First-principles data

- BaPtRhO6 in #149: r2SCAN meta-GGA (remark: without LO-TO splitting) top optical phonon 647 cm-1
- BaAlSi4O3N5 in #36, at 600 kelvin: r2SCAN meta-GGA frequency below which heat is carried in 100 nm grains (50%) 318 cm-1, frequency below which heat is carried in 100 nm grains (90%) 648 cm-1